Calculated properties

a-SiO2 with 4.1 F/nm², HfCl4 adsorbed, 1.45 nm² of surface per supercell; transition-state theory on HSE06-D3(BJ)//r2SCAN+rVV10 (remark: not checked against measurements; one patch of a glass that a learned potential made; the slab has a lower form); Arrhenius desorption activation energy of the intact molecule at 250 °C: 0.63 eV; lg(k_des/s⁻¹), molecular desorption, T = 150 °C: 8.8; lg(k_des/s⁻¹), molecular desorption, T = 250 °C: 10.3; lg(k_des/s⁻¹), molecular desorption, T = 350 °C: 11.3; lg(k_des/s⁻¹), molecular desorption, T = 450 °C: 11.9